Computed values

crystal; space group; case; functional; remark; result
Mg2TaCu3As4; P-42m, tetragonal; -; HSEsol; -; ε_s 12.7
Ba2MgB3C3O9N3; R3, rhombohedral; -; HSE06; -; magnetic moment 0.00 μ_B/atom
Mg6TaO8; Cmme; -; r²SCAN; -; "ρ_calc 4.91 g/cm³; ΔE vs. competing phases 73 meV atom⁻¹; cohesive energy (E_coh) 5.64 eV per atom"
BaMgTaN3; Cmcm, orthorhombic; -; r²SCAN; -; average volume per atom 14.7 Å^3/atom
Mo5Si3Te3Se7S6; Pm, monoclinic; gap: HSE06, wavelength: 589, thickness: 500; an independent-particle absorption spectrum (r2SCAN+rVV10, shifted to HSE06's gap); -; "calculated energy of the absorption threshold above the fundamental gap 0.01 eV; n(589 nm) 3.49; birefringence Δn at 589 nm 1.153"
SmHgW2O8; P-1, triclinic; -; r2SCAN+rVV10; 4f moments left out; magnetic moment 0.00 μ_B/atom
Sr4Ti4N7; P-42m, tetragonal; -; r²SCAN; -; average volume per atom 15.6 Å^3/atom
trirutile ZnTa2O6; -; -; r²SCAN; -; optical dielectric constant calculated with r2SCAN 5.10